{"formula": "CrVO4-type InVO₄", "case": "ion: Cu, by: interstitial, directions: 1", "xc": "a learned potential (on structures that it relaxed and DFT didn't)", "ML-potential diffusion barrier for interstitial copper along the most favourable path [eV]": 1.349}
{"formula": "cubic Sc₃VO₆", "sg": "#206", "case": "ion: Cu, by: interstitial, directions: 1", "xc": "a learned potential (on structures that it relaxed and DFT didn't)", "ML-potential diffusion barrier for interstitial copper along the most favourable path [eV]": 0.263}
{"formula": "Ba3Lu2O6", "sg": "I4/mmm", "case": "ion: Cu, by: interstitial, directions: 1", "xc": "a learned potential (on structures that it relaxed and DFT didn't)", "ML-potential diffusion barrier for interstitial copper along the most favourable path [eV]": 0.387}
{"formula": "triclinic FeVMoO₇", "sg": "#2", "case": "ion: Cu, by: interstitial, directions: 1", "xc": "a learned potential (on structures that it relaxed and DFT didn't)", "ML-potential diffusion barrier for interstitial copper along the most favourable path [eV]": 1.157}
{"formula": "monoclinic Cd₃Se₂S", "sg": "#9", "case": "ion: Cu, by: interstitial, directions: 1", "xc": "a learned potential (on structures that it relaxed and DFT didn't)", "ML-potential diffusion barrier for interstitial copper along the most favourable path [eV]": 0.53}
{"formula": "Fe3BO6", "sg": "Pnma", "case": "ion: Cu, by: interstitial, directions: 1", "xc": "a learned potential (on structures that it relaxed and DFT didn't)", "ML-potential diffusion barrier for interstitial copper along the most favourable path [eV]": 1.092}
{"formula": "monoclinic ZnNiSi₂O₆", "sg": "#15", "case": "ion: Cu, by: interstitial, directions: 1", "xc": "a learned potential (on structures that it relaxed and DFT didn't)", "ML-potential diffusion barrier for interstitial copper along the most favourable path [eV]": 0.496}
{"formula": "cubic ordered In₁.₅Al₀.₅O₃", "sg": "#206", "case": "ion: Cu, by: interstitial, directions: 1", "xc": "a learned potential (on structures that it relaxed and DFT didn't)", "ML-potential diffusion barrier for interstitial copper along the most favourable path [eV]": 0.827}
{"formula": "monoclinic MnBO₃", "sg": "#15", "case": "ion: Cu, by: interstitial, directions: 1", "xc": "a learned potential (on structures that it relaxed and DFT didn't)", "ML-potential diffusion barrier for interstitial copper along the most favourable path [eV]": 0.283}
{"formula": "scheelite-type CaMoO₄", "sg": "#88", "case": "ion: Cu, by: interstitial, directions: 1", "xc": "a learned potential (on structures that it relaxed and DFT didn't)", "ML-potential diffusion barrier for interstitial copper along the most favourable path [eV]": 1.227}
{"formula": "hexagonal InAlO₃", "sg": "#194", "case": "ion: Cu, by: interstitial, directions: 1", "xc": "a learned potential (on structures that it relaxed and DFT didn't)", "ML-potential diffusion barrier for interstitial copper along the most favourable path [eV]": 0.30}
{"formula": "orthorhombic V₃Si₂O₈", "sg": "#64", "case": "ion: Cu, by: interstitial, directions: 1", "xc": "a learned potential (on structures that it relaxed and DFT didn't)", "ML-potential diffusion barrier for interstitial copper along the most favourable path [eV]": 0.996}